Al2AsSb (Pmm2) by PBEsol -> E<sub>form</sub> -0.25 eV per atom
HfCuBiS<sub>4</sub> (Imma) by PET-OMAD-S (machine-learned potential) -> E<sub>form</sub> -0.87 eV per atom
LaPdZnSi2 (I-4m2) by PET-OMAD-S (machine-learned potential) -> E<sub>form</sub> -0.79 eV per atom
LiNa<sub>5</sub>Cl<sub>3</sub>Br<sub>3</sub> (P1) by WC (remark: doubtful: it includes the strain energy of another functional's geometry) -> E<sub>form</sub> -1.74 eV per atom
SnAu<sub>2</sub>Ni<sub>2</sub>Ag (Imm2) by r2SCAN+rVV10 -> E<sub>form</sub> 0.12 eV per atom
Cu3AuI4 (P-43m) by PBEsol+SOC (remark: doubtful: it includes the strain energy of another functional's geometry) -> E<sub>form</sub> -0.19 eV per atom
In<sub>2</sub>ZnGeN<sub>4</sub> (Pm) by r²SCAN -> E<sub>form</sub> -0.10 eV per atom
Ga<sub>6</sub>HfMg (P4/mmm) by PBEsol -> E<sub>form</sub> -0.24 eV per atom
Hg<sub>2</sub>Pb<sub>4</sub>Se<sub>5</sub>Te (P-3m1) by MACE-MPA-0 (machine-learned potential) -> E<sub>form</sub> -0.39 eV per atom
MgHgZnS3 (Pmm2) by PBEsol -> E<sub>form</sub> -0.80 eV per atom
NbP (niobium phosphide) (Cmcm) by vdW-DF3-opt2 -> E<sub>form</sub> -0.79 eV per atom
Co2WSi6 (C222) by rVV10 (remark: doubtful: it includes the strain energy of another functional's geometry) -> E<sub>form</sub> 0.06 eV per atom
LaRh2Zn2B (P4/mmm) by r²SCAN -> E<sub>form</sub> -0.62 eV per atom
Ge<sub>3</sub>S<sub>2</sub>Se<sub>4</sub> (P-3m1) by HSE06 (remark: doubtful: it includes the strain energy of another functional's geometry) -> E<sub>form</sub> -0.14 eV per atom
HfZr2GeO8 (Cmm2) by SevenNet-l3i5 (machine-learned potential) -> E<sub>form</sub> -2.88 eV per atom
RuPtTi<sub>2</sub>Si<sub>2</sub> (Pmn2<sub>1</sub>) by MACE-MPA-0 (machine-learned potential) -> E<sub>form</sub> -0.95 eV per atom
Ag3In (I4/mmm) by PBEsol -> E<sub>form</sub> -0.07 eV per atom
Ni<sub>3</sub>FeS<sub>4</sub> (P-43m) by r2SCAN+rVV10 (remark: doubtful) -> E<sub>form</sub> -0.51 eV per atom
SnGe<sub>5</sub>N<sub>8</sub> (Pm) by LDA -> E<sub>form</sub> -0.36 eV per atom
Ga<sub>2</sub>InNPAs (P1) by PBEsol -> E<sub>form</sub> -0.17 eV per atom
Zr<sub>2</sub>BS MAX phase by r²SCAN -> E<sub>form</sub> -1.40 eV per atom
SnBa<sub>4</sub>SiSe<sub>8</sub> (Pm) by r²SCAN -> E<sub>form</sub> -1.65 eV per atom
KBe4Sb3 (P4/mmm) by HSE06 -> E<sub>form</sub> 0.01 eV per atom
W<sub>3</sub>Ti<sub>2</sub>Ta (P4/mmm) by TPSS -> E<sub>form</sub> 0.03 eV per atom